Calculations on the reaction Zn-O-H* + AlMe3 → Zn-O-AlMe2* + CH4 (next cycle's ligand exchange; following O-H* + ZnMe2 → O-ZnMe* + CH4 and then O-ZnMe* + H2O → O-Zn(OH)* + CH4; the grafted Zn is bonded to one O and one OH of the surface) on (101) surface of α-cristobalite SiO$_2$ with 4.9 Q³ silanols per nm² (A$_{cell}$ = 1.63 nm²) with r2SCAN+rVV10 yield a length of the new Al-O bond in the product of 1.74 Å.